Simulation summary

## cubic Si4GeC3 in P-43m
HSE06 results
D(E) averaged from about 0.4 eV below to about 0.4 eV above E_F: 0.098 states/eV per atom
ΔH_mix relative to SiC (F-43m) and SiGe (F-43m): 440.1 meV per atom

## hexagonal LuHBrI in P63mc
LDA results
lowest zone-center optical phonon frequency (negative if imaginary): 14.72 cm-1

## rhombohedral SnSe in R-3m, using the GeSe cell parameters
r²SCAN+rVV10 results
lowest zone-center optical phonon frequency (negative if imaginary): 68.01 cm-1

## tetragonal AuSrGe3 in I4mm
SOGGA results
remark: without LO-TO splitting
highest phonon wavenumber at q = 0 (without LO–TO splitting): 217 cm-1